r2SCAN+rVV10 gives a (110)-cut slab of B1-AlN (Fm-3m) with 16 cationic layers and vacuum on both sides (bare) (remark: not checked against measurements) a mean bond length in cation layer 1 (counted from the surface, mean of both faces) of 1.958 Å, a mean bond length in cation layer 2 (counted from the surface, mean of both faces) of 1.995 Å, a mean bond length in cation layer 3 (counted from the surface, mean of both faces) of 2.016 Å, a mean bond length in cation layer 4 (counted from the surface, mean of both faces) of 2.013 Å, a mean bond length in cation layer 5 (counted from the surface, mean of both faces) of 2.016 Å and a mean bond length in cation layer 6 (counted from the surface, mean of both faces) of 2.015 Å.
LDA on r2SCAN+rVV10 geometries predicts that a freestanding (101)-oriented ZrO2 thin film 8 cation layers thick, cut from the ferroelectric orthorhombic Pca2_1 phase (polar axis c, with 1 × (O replaced by NH) on each face per 37 Å² cell) (remark: not checked against measurements; it may have no barrier to the lower form; sensitive to the arrangement of H; only metastable) has a vacuum level at the polarization's positive face minus that at its negative face of -2.09 eV.
r2SCAN with spin–orbit coupling + a Boltzmann size-effect model predicts that Co2 Si2 Zr1 in #139 (averaged over orientations, single crystal with fully diffuse surfaces) (remark: not checked against measurements; its bulk resistivity comes from a calculation that missed its lab check) has a square-wire resistivity at 295 K (5 nm wide) of 43.1 μΩ cm, a square-wire resistivity at 295 K (10 nm wide) of 28.5 μΩ cm, a square-wire resistivity at 295 K (20 nm wide) of 21.1 μΩ cm and a square-wire resistivity at 295 K (50 nm wide) of 16.7 μΩ cm.
binary-encounter-Bethe (BEB) theory on Hartree-Fock orbitals with an ωB97M-V threshold predicts that gaseous HfCp2(OMe)2 (name: bis(cyclopentadienyl)dimethoxohafnium) (remark: not checked against measurements; Hartree-Fock's electronic state may differ from DFT's) has an electron-impact ionization rate coefficient (Maxwellian electrons, kT = 2 eV) of 1.1e-15 m³/s, an electron-impact ionization rate coefficient (Maxwellian electrons, kT = 3 eV) of 7.8e-15 m³/s, an electron-impact ionization rate coefficient (Maxwellian electrons, kT = 5 eV) of 4.5e-14 m³/s and an electron-impact ionization rate coefficient (Maxwellian electrons, kT = 10 eV) of 2.3e-13 m³/s.
r2SCAN+rVV10 gives La,Gd-codoped t-Hf0.5Zr0.5O2 (P42/nmc) with 3.12% La and 3.12% Gd on the cation sublattice and 1.56% of O sites vacant for charge compensation (stress-free, one quasi-random Hf15Zr15LaGdO63 cell) (remark: not checked against measurements; the tetragonal cell is distorted, and is tetragonal only on average; 4f levels left out) a calculated band gap (counting any defect levels) of 4.43 eV.
r²SCAN gives a freestanding 0.44-nm-thick (100)-oriented thin film of Ru1 Si1 in #221 (3 atomic layers, both faces Si-terminated, 300 K, current along [011]) (remark: not checked against measurements) a ballistic conductance per width (Fermi level shifted by -0.2 eV) of 4.37 G₀/nm, a ballistic conductance per width (Fermi level shifted by -0.1 eV) of 4.57 G₀/nm, a ballistic conductance per width (Fermi level shifted by +0.1 eV) of 5.30 G₀/nm and a ballistic conductance per width (Fermi level shifted by +0.2 eV) of 5.81 G₀/nm.
r2SCAN+rVV10 predicts that NH2 on TiN(111) capped by 1 ML O in the N lattice sites of the next layer (coverage 1.08 per nm², intact) (remark: an idealized termination; a bond of the surface opens) has a deformation energy of the surface of 1.66 eV, a deformation energy of the adsorbate of 0.05 eV, an interaction energy of the deformed adsorbate and surface of -4.54 eV, a nonlocal dispersion term of the adsorption energy of 0.01 eV, a zero-point energy change on adsorption of 0.13 eV and a highest harmonic wavenumber of the adsorbate of 3622 cm-1.
scalar-relativistic MP2 gives the N–Si pair (neutral atoms, isolated) (lowest electronic state found, relative to the separate atoms) (remark: not checked against measurements) an interaction energy (0.1 Å apart) of 7483.3 eV, an interaction energy (0.125 Å apart) of 5256.8 eV, an interaction energy (0.2 Å apart) of 2359.9 eV, an interaction energy (0.25 Å apart) of 1541.7 eV, an interaction energy (0.3 Å apart) of 1039.8 eV and an interaction energy (0.35 Å apart) of 717.5 eV.
r2SCAN+rVV10 predicts that Al(OMe)3 adsorbed on α-cristobalite SiO2(101) with 4.9 single silanols per nm² (coverage 0.61 per nm², intact) has a net Bader charge on the adsorbate of 0.08 e and a vacuum level shift on adsorption of 0.00 eV.
a collision-limit estimate on CCSD(T)//PBE0-D3(BJ) predicts that the gas-phase reaction MnCp(C2Me2)(CO)2 → MnCp(CO)2 + butyne (C2Me2: 2-butyne, butyne: 2-butyne) (remark: not checked against measurements; a ground state's spin is unsure) has a log10 of an upper bound on the high-pressure rate constant in s⁻¹ (200 °C) of 3.3, a log10 of an upper bound on the high-pressure rate constant in s⁻¹ (300 °C) of 6.2 and a log10 of an upper bound on the high-pressure rate constant in s⁻¹ (400 °C) of 8.2.
B2GP-PLYP-D3(BJ)//ωB97X-D3(BJ) predicts that gaseous ReO2(OMe) (name: methoxodioxorhenium) (remark: not checked against measurements) has an adiabatic ionization energy of 8.89 eV, a vertical electron affinity of 0.81 eV, an adiabatic electron affinity of 1.48 eV and an anion vertical detachment energy of 2.16 eV.
B3LYP-D4/C-PCM with 12 explicit outer waters predicts that WO2F(OH)2(H2O)⁻ (aq) (octahedral, singlet) has a mean bond length from W to F of 2.057 Å, a mean bond length from W to oxo of 1.764 Å, a mean bond length from W to hydroxide of 1.929 Å, a mean bond length from W to water of 2.400 Å, a number of hydrogen bonds donated to the outer waters of 4 and a number of hydrogen bonds accepted from the outer waters of 6.